| crystal | system | method | remark | charge state stable throughout the band gap of amorphous Si3N4 [e] |
|---|---|---|---|---|
| N dangling bond (backed by two Si) with added H near the interface of SiO2 on Si3N4 | 4.4 Å into the a-Si3N4 from interface 1 | HISS | one site in one model; shallow levels aren't counted; a lower structure may be missing | 0.00 |